Calculated properties

At the GGA-PBEsol level, WCu (P4/nmm) shows a volume of 13.9 Å³ per atom.
According to r²SCAN, magnesium substituting for indium (next to 3 As and 1 P) in In₂GaPAs₂ (P3m1) (1 out of 8) (remark: doubtful: it includes the strain energy of another functional's geometry) has a substitution energy of 0.02 eV.
At the GGA-PBE level, luzonite-type InGa₃N₄ shows a density of 6.176 g/cm³, a mean distance to the nearest neighbour of 2.008 Å, a lattice constant a of 4.675 Å, a mean distance from In to its 4 nearest neighbours of 2.139 Å and a mean distance from Ga to its 4 nearest neighbours of 1.989 Å.
At the GGA-PBE level, a (110) slab of cadmium telluride (thickness t = 4.6 Å) (remark: doubtful: it includes the strain energy of another functional's geometry) shows a surface energy of 0.15 J/m².
At the RPBE level, HfVMo₂ (P2/m) shows a density of states within about 0.4 eV of the Fermi level of 1.020 states/eV per atom.
At the GGA-PBEsol level, a (010) slab of YSc₂AlN₄ (Cm) (thickness t = 7.9 Å) shows a mean distance to the nearest neighbour of 2.046 Å, a distance between the film's outermost nuclei of 6.531 Å and a shortest distance between two atoms of 1.826 Å.
At the PET-OMat-S (machine-learned potential) level, Sn3Se5S (R3) (remark: doubtful: it includes the strain energy of another functional's geometry) shows an energy of mixing from SnS2 and SnSe2 in the P-3m1 structure of 3.466 meV/atom.
At the LDA level, a (100) slab of ScIn₃Te₄ (I4̄2m) (thickness t = 4.1 Å) shows an electron affinity of 4.56 eV.
At the LDA level, RuCuAl4 (P4/mmm) shows a density of states within about 0.4 eV of the Fermi level of 0.376 states/eV per atom.
At the GGA-PBE level, NbVP2 (Imm2) shows a lowest optical phonon at the zone centre (negative if imaginary) of 192.0 cm⁻¹.
At the GGA-PBEsol level, lead substituting for aluminum in AlVC₂ (P6₃mc) (1 out of 8) (remark: doubtful) shows a net spin moment of the cell of 0.499 μB and a largest spin moment on one atom of 0.056 μB.
At the HSE06@PBE level, a neutral Se vacancy (next to 2 Al and 1 Ga) in a sheet of Al2InGaSe4 (32-atom cell) (remark: doubtful) shows an ionization energy of 5.97 eV.
According to PBE+D3(BJ), a two-dimensional structure of antimony selenide (Pnma) (N = 3 layers) (remark: doubtful) has an electron effective mass of 0.24 electron masses.
At the MACE-MPA-0+D3(BJ) (machine-learned potential) level, CdTl4As4Se (R3m) shows a shear modulus (Hill average) of 9.09 GPa, a Young's modulus (Hill average) of 25.70 GPa, an elastic constant C11 of 65.19 GPa, an elastic constant C12 of 44.15 GPa, an elastic constant C13 of 39.77 GPa and an elastic constant C33 of 65.97 GPa.
In the lab, ZnO (wurtzite, P63mc) shows a formation enthalpy of -350.5 kJ/mol (298.15 K). At the GGA-PBEsol level, body-centered tetragonal zinc oxide shows a formation energy of -1.44 eV per atom.
Experiment gives SiO2 (amorphous) a mean surface energy of 0.259 J/m² (296 K, surface enthalpy, dried precipitated silica gel, heat of solution calorimetry). According to GGA-PBE, the (110) surface of orthorhombic tridymite (SiO2) (C2221) (13.2 Å film) has a surface energy of 1.72 J/m².
At the LDA level, a neutral missing arsenic atom in Al₅P₃As₂ (I4̄m2) (50-atom cell, chemical potentials of the pure elements) (remark: doubtful: it includes the strain energy of another functional's geometry) shows a formation energy of 3.95 eV.
According to GGA-PBEsol, Cd₈Zn₄Se₅S₃Te₄ (P1) has a volume of 27.0 Å³ per atom.
At the HSEsol level, silicon substituting for boron in a sheet of boron nitride (6.25% Si-doped) shows a theoretical widest gap near the Fermi level of 2.797 eV, a theoretical gap between filled and empty levels of 2.797 eV, a net spin moment of the cell of 1 μB and a largest spin moment on one atom of 0.256 μB.
At the GGA-PBEsol level, gallium substituting for silicon in Pt₂GeSi (P2₁/m) (1 out of 8) shows a substitution energy of -0.20 eV.
At the RPBE level, Ag2NbAsO6 (R32) (remark: doubtful: it includes the strain energy of another functional's geometry) shows a formation energy of -0.91 eV per atom.
At the AM05 level, tin substituting for germanium in WGeSi (I4mm) (1 out of 9) shows a density of states within about 0.4 eV of the Fermi level of 0.210 states/eV per atom.
At the PW91 level, a sheet of VSSe (P63mc) (1 layer) (remark: doubtful) shows a density of states within about 0.2 eV of the Fermi level of 0.879 states/eV per atom.
According to HSE06@PBE, a neutral Ga vacancy (4-fold site) in InGa2AlO6 (Cm) (30-atom cell) has a theoretical widest gap near the Fermi level of 1.794 eV, a theoretical gap between filled and empty levels of 0.698 eV, a net spin moment of the cell of 3 μB and a largest spin moment on one atom of 0.412 μB.